{"formula": "180°-rotated stack of monolayer MgBr2 on monolayer SnSe2 with its registry midway between AbC AcB and AbC BaC", "case": "sites labeled bottom to top, uppercase for anions and lowercase for cations, strained to the same lattice parameter", "xc": "rev-vdW-DF2", "remark": "not checked against measurements; sensitive to the choice of valence shells", "energy relative to AbC AcB stacking [meV per unit cell]": 12.96, "interlayer spacing between the facing atomic planes [Å]": 3.332}